Computed values

Compound	Space group	Functional	Mean atomic volume [A^3/atom]
monoclinic Bi5CuS8	C2, monoclinic	r2SCAN	24.8
trigonal CdSb2O6	P-31m, trigonal	r2SCAN	12.8
monoclinic InTa3O9	P21/m, monoclinic	r2SCAN	12.1
monoclinic AgSe2O5	C2/c, monoclinic	r²SCAN+rVV10	14.9